Simulation summary

Be on Si's site in 3C-SiC [F-43m] (in its lowest form at each charge) was studied in HSE06 hybrid DFT (remark: not checked against measurements), where its change in formation energy at a hydrostatic volume change of -1.5% (charge -1, Fermi level at the valence band top) equals -2 meV, its change in formation energy at a hydrostatic volume change of +1.5% (charge -1, Fermi level at the valence band top) equals -6 meV, its change in formation energy at -2% biaxial strain in the (001) plane in the most favourable orientation (charge -1, Fermi level at the valence band top) equals -129 meV, its change in formation energy at +2% biaxial strain in the (001) plane in the most favourable orientation (charge -1, Fermi level at the valence band top) equals -190 meV, its change in formation energy at -1% strain under uniaxial stress along [110] in the most favourable orientation (charge -1, Fermi level at the valence band top) equals -83 meV and its change in formation energy at +1% strain under uniaxial stress along [110] in the most favourable orientation (charge -1, Fermi level at the valence band top) equals -48 meV.
Within ωB97M-V/SMD//B3LYP-D4 with no outer waters, aqueous [CrOF4(OH)]⁻ (octahedral, singlet) is found to have a lowest Wiberg bond order from Cr to F of 0.34, a highest Wiberg bond order from Cr to F of 0.59, a Wiberg bond order from Cr to oxo of 2.10 and a Wiberg bond order from Cr to hydroxide of 1.08.
Within rev-vdW-DF2, the surface reaction SiBr2CH3_ads → CH3_ads + SiBr2_ads on Mo3Si(110), Si termination is found to have a C-Si distance in the transition state (breaking bond) of 2.31 Å, a magnitude of the transition state's imaginary frequency (rigid slab) of 254 cm-1, a net Bader charge on the adsorbate in the transition state of -0.55 e and a zero-point correction to the forward barrier of -0.03 eV.
Within harmonic transition-state theory on RPBE//rev-vdW-DF2, the bond-breaking step that turns adsorbed HfCl3 into adsorbed HfCl2 plus chlorine adatom on Hf/N-terminated HfN(100) (remark: the program warned about an electronic state) is found to have a log10 of the forward rate constant in s⁻¹ (200 °C) of 8.5, a log10 of the forward rate constant in s⁻¹ (300 °C) of 9.2, a log10 of the forward rate constant in s⁻¹ (400 °C) of 9.7 and a log10 of the backward rate constant in s⁻¹ (300 °C, per site at unit coverages) of 6.3.
gaseous Mo(CO)3(PH3)⁺ (doublet, cation of: tricarbonyl(phosphine)molybdenum) was studied in ωB97X-D3(BJ), where its zero-point energy equals 1.430 eV.
The removal of one surface atom as HfF4(g) on rearranged F-containing amorphous HfO2 after replacement of 3.3 O/nm² with 2 F each (cell area 1.20 nm²) was studied in RPBE//r2SCAN+rVV10 (remark: not checked against measurements; a rebuilt layer, which a real surface needn't reach; an upper bound; one patch of a glass that a learned potential made; the slab may be too thin), where its removal energy (at the easiest site found, with any ligands taken from the surface) equals 0.60 eV.
CHNH* dissociation into CH* and NH* on Mo(321) was studied in RPBE//rev-vdW-DF2, where its activation barrier from the adsorbed reactant equals 0.70 eV.
An O atom (neighbours Ga at 1.88 Å (which has 4 O), Ga at 2.01 Å (5 O), Zn at 2.08 Å (5 O), In at 2.19 Å (6 O)) in amorphous InGaZnO4 (defect-free, quenched sample 6, 1 eV broadening, energy scale calibrated to ZnO's measured peak) was studied in LAK with a full core hole on r2SCAN geometries (remark: such values missed their lab check; a learned potential made the glass), where its onset of the O K-edge absorption (where the cross-section reaches 0.25 Mb) equals 532.45 eV, its centroid of the O K-edge absorption (over 528 to 548 eV) equals 538.94 eV, its peak energy of the O K-edge absorption (1st of 3 peaks) equals 534.0 eV, its peak energy of the O K-edge absorption (2nd of 3 peaks) equals 539.0 eV and its peak energy of the O K-edge absorption (3rd of 3 peaks) equals 542.0 eV.